Computed values

Compound; Symmetry; System; Method; Remark; Result
BaBe2N2; I4/mmm; -; r2SCAN+rVV10; -; "density ρ 5.63 g/cm^3; atomisation energy per atom 5.05 eV atom⁻¹"
Tm2Yb5O8; R-3m; -; r²SCAN; 4f moments left out; net spin moment 0.00 Bohr magnetons per atom
LaSeCl; Pnma; -; r2SCAN+rVV10; -; formation energy -2.61 eV atom⁻¹
Cs3Pd2O4; Cmcm; -; r2SCAN+rVV10; -; average volume per atom 21.0 A^3/atom
VWCl5; Cm; -; r2SCAN+U; -; net spin moment 0.00 Bohr magnetons per atom
SrLu2ZnO5; Immm; -; HSE06; -; theoretical direct gap Eg^dir 4.85 eV
NaGd4As3S2; R-3m; -; r2SCAN+rVV10; -; formation energy -1.86 eV atom⁻¹
TaNbB2O8; I-4m2; -; r2SCAN+rVV10; -; average volume per atom 8.8 A^3/atom
Hf4Rh3B3; Pm-3m; (100) surface; r²SCAN; -; E_surf 2.11 J m⁻²
Mg6Ni7Be16; Fm-3m; -; r²SCAN; -; average volume per atom 10.8 A^3/atom
Rb2AgFeCl6; Fm-3m; -; PBE0; -; formation energy -1.45 eV atom⁻¹
Ni2Mn3O8; P63mc; -; r2SCAN+U; the magnetic order is undecided; "maximum local moment m_max 2.58 μ_B; μ_0M_s 0.00 T; E(lowest non-FM order) − E(FM) -31 meV per magnetic atom"
RbMoRe2As3; Pm; -; r2SCAN+rVV10; -; "density ρ 7.74 g/cm^3; E_hull (compound itself excluded from the hull) 20 meV atom⁻¹; atomisation energy per atom 4.86 eV atom⁻¹"
K3Pb13; Fm-3; -; r²SCAN; -; "density ρ 7.54 g/cm^3; E_hull (compound itself excluded from the hull) 137 meV atom⁻¹; atomisation energy per atom 2.48 eV atom⁻¹; DOS(EF) 0.68 per eV per atom"
inverse spinel CuFe2O4; Imma; double counting: following, kelvin: 600; PBEsol+DMFT at 600 K, paramagnetic; -; "PM-state E_gap (DMFT) 3.0 eV; largest long-lived local moment along one axis in paramagnetic DMFT 4.7 μ_B; highest DMFT-calculated instantaneous local moment along the quantization axis 4.74 μ_B"
KSnI3; R-3; -; HSE06; -; "theoretical direct gap Eg^dir 3.43 eV; theoretical band gap with SOC 3.18 eV"